Calculated properties

At the DFT-PBE level, AlSbO₄ (space group P-42₁m) shows a crystallographic density D_x of 5.54 g/cc and a crystal binding energy relative to isolated atoms of 5.13 eV atom⁻¹.

According to DFT-r2SCAN, MgCu2-type BaPt₂ has a crystallographic density D_x of 13.74 g/cc, an energy above the lowest-energy combination of other phases of -44 meV/atom, a crystal binding energy relative to isolated atoms of 5.33 eV atom⁻¹ and a total density of states (TDOS) at E_F of 0.46 per eV per atom.

According to DFT-PBE, α-NaAlH₄ has a crystallographic density D_x of 1.29 g/cc, an energy above the lowest-energy combination of other phases of -18 meV/atom and a crystal binding energy relative to isolated atoms of 2.40 eV atom⁻¹. Experimentally, it has a density of 1.28 g/cm³ (tetragonal).

According to DFT-r2SCAN, Bi₂Ge₂O₇ (space group P-1) has a crystallographic density D_x of 6.94 g/cc, an energy above the lowest-energy combination of other phases of 40 meV/atom and a crystal binding energy relative to isolated atoms of 4.52 eV atom⁻¹.

At the DFT-r2SCAN level, K₂MnO₂ (space group Ibam) shows a crystallographic density D_x of 3.21 g/cc, an energy above the lowest-energy combination of other phases of 53 meV/atom and a crystal binding energy relative to isolated atoms of 3.70 eV atom⁻¹.

According to DFT-r2SCAN, Pr₃Pt₃Bi₄ (space group I-43d) has a crystallographic density D_x of 11.65 g/cc, an energy above the lowest-energy combination of other phases of 61 meV/atom and a total density of states (TDOS) at E_F of 0.67 per eV per atom.

According to DFT-r2SCAN, SrTi(BO₃)₂ (space group P6₃/m) has a crystallographic density D_x of 3.71 g/cc, an energy above the lowest-energy combination of other phases of 13 meV/atom and a crystal binding energy relative to isolated atoms of 6.63 eV atom⁻¹.

According to DFT-r2SCAN, B2 RhAl (space group Pm-3m) has a crystallographic density D_x of 8.17 g/cc, a crystal binding energy relative to isolated atoms of 5.68 eV atom⁻¹ and a total density of states (TDOS) at E_F of 0.217 per eV per atom. Experiment gives it a density of 8.1 g/cm³ (X-ray).

According to DFT-r2SCAN, Cu2CrO5 (space group I41/a) has a crystallographic density D_x of 4.72 g/cc and a crystal binding energy relative to isolated atoms of 4.40 eV atom⁻¹.

At the DFT-r2SCAN level, Mn₂Cu₃Ge (space group P6₃/mmc) shows a crystallographic density D_x of 7.70 g/cc, an energy above the lowest-energy combination of other phases of -21 meV/atom, a crystal binding energy relative to isolated atoms of 3.79 eV atom⁻¹ and a total density of states (TDOS) at E_F of 0.34 per eV per atom.

According to DFT-r2SCAN, TiFeCoSn (space group R-3m) has a crystallographic density D_x of 8.31 g/cc, an energy above the lowest-energy combination of other phases of 54 meV/atom, a crystal binding energy relative to isolated atoms of 4.58 eV atom⁻¹ and a total density of states (TDOS) at E_F of 0.32 per eV per atom.

According to DFT-PBE, SiC (space group R-3m) has a crystallographic density D_x of 3.10 g/cc and a crystal binding energy relative to isolated atoms of 6.28 eV atom⁻¹. Experimentally, SiC (zincblende, F-43m) has a cohesive energy of 6.15 eV per atom. Experimentally, SiC (α (hexagonal), P63mc) has a density of 3.21 g/cm³.

According to DFT-PBE, Tl₂TiO₃ (space group P2₁/m) has a crystallographic density D_x of 6.68 g/cc, an energy above the lowest-energy combination of other phases of -69 meV/atom and a crystal binding energy relative to isolated atoms of 5.02 eV atom⁻¹.

At the DFT-r2SCAN level, Sr₂TiReO₆ (space group P4/nbm) shows a crystallographic density D_x of 6.88 g/cc, an energy above the lowest-energy combination of other phases of 22 meV/atom and a crystal binding energy relative to isolated atoms of 6.18 eV atom⁻¹.

At the DFT-PBE level, Gd2S3 (space group P-4m2) shows a crystallographic density D_x of 5.89 g/cc and a crystal binding energy relative to isolated atoms of 5.37 eV atom⁻¹. Experiment gives Gd2S3 (phase not stated) a density of 6.1 g/cm³.

According to r2SCAN+U, Sc2WO5 (space group C2/c) has a crystallographic density D_x of 6.08 g/cc and an energy above the lowest-energy combination of other phases of 74 meV/atom.

According to r2SCAN+U, CoTeO₄ (space group P2₁/c) has a crystallographic density D_x of 6.18 g/cc and an energy above the lowest-energy combination of other phases of -74 meV/atom.

At the r2SCAN+rVV10 level, NaLiBe₂N₂ (space group P2₁) shows a crystallographic density D_x of 2.17 g/cc, an energy above the lowest-energy combination of other phases of 42 meV/atom and a crystal binding energy relative to isolated atoms of 4.21 eV atom⁻¹.

According to DFT-PBEsol, SmAgSb₂ (space group P4/nmm) has a crystallographic density D_x of 8.67 g/cc and a total density of states (TDOS) at E_F of 0.29 per eV per atom.

According to r2SCAN+rVV10, TlHgOF (space group P2₁/m) has a crystallographic density D_x of 9.76 g/cc, an energy above the lowest-energy combination of other phases of 67 meV/atom and a crystal binding energy relative to isolated atoms of 2.81 eV atom⁻¹.

At the rev-vdW-DF2 level, CsScI3 (space group P63/mmc) shows a crystallographic density D_x of 4.74 g/cc, an energy above the lowest-energy combination of other phases of -11 meV/atom and a total density of states (TDOS) at E_F of 0.54 per eV per atom.

At the DFT-r2SCAN level, CuFe2O4 (space group Cm) shows a crystallographic density D_x of 5.40 g/cc, a crystal binding energy relative to isolated atoms of 4.87 eV atom⁻¹ and a total density of states (TDOS) at E_F of 0.074 per eV per atom. In experiments on CuFe2O4 (spinel), the density is 5.42 g/cm³ (293 K).

According to r2SCAN+rVV10, NaCrBr₃ (space group P2₁/c) has a crystallographic density D_x of 4.20 g/cc and a crystal binding energy relative to isolated atoms of 3.14 eV atom⁻¹.

At the DFT-r2SCAN level, antiperovskite Lu3AlC (space group Pm-3m) shows a crystallographic density D_x of 8.92 g/cc, an energy above the lowest-energy combination of other phases of -109 meV/atom, a crystal binding energy relative to isolated atoms of 5.42 eV atom⁻¹ and a total density of states (TDOS) at E_F of 0.09 per eV per atom.